Simulation summary

We ran r2SCAN's bands and phonons, by Fröhlich's formula on defect chalcopyrite ZnGa₂Te₄ (I4̄) and found that its Fröhlich parameter max(αe, αh) with r²SCAN phonons is 0.4.